DFT results

Q: What does HSE give for a (111)-oriented film of Ir3Rh (≈9 Å thick, Rh → Zr substitution at the outermost Rh sites)?
A: The E_vac − EF is 4.77 eV.

Task: estimate the GGA-PBEsol result for a (100) film of Ru4Ir4Co (about 8 Å thick (on the ordered crystal's own axes)).
Answer: E_vac − EF 4.73 eV

Task: estimate the HSE result for Ti2RhC(11-20) (space group R-3m) (5.9 Å slab).
Answer: E_vac − EF 3.42 eV

Q: What does rev-vdW-DF2 give for a (110) film of Ba3Pd2Ge4 (about 8 Å thick (on the ordered crystal's own axes))?
A: The E_vac − EF is 3.25 eV.